DFT results

At the vdW-DF2 level, HCOOH adsorbed on the Mo(110)(2×1)-O surface with O in threefold hollows at 1/2 ML (0.89 intact molecules per nm²) (remark: at best metastable, as a reacted form is lower in r2SCAN+rVV10) shows a shortest bond from adsorbate O to surface Mo of 2.33 Å.